## Ag₂MgSr₃ (space group P4/mmm)
hybrid DFT (HSE06) results
lowest optical phonon frequency at Γ (imaginary shown as negative): 45.78 cm-1

## AlGa₂N₃ (space group I-4m2), -2.25% (110) biaxial strain
DFT-PBEsol results
lowest optical phonon frequency at Γ (imaginary shown as negative): 173.6 cm-1
mean clamped-ion dielectric constant: 5.362
n∞ (orientational average): 2.316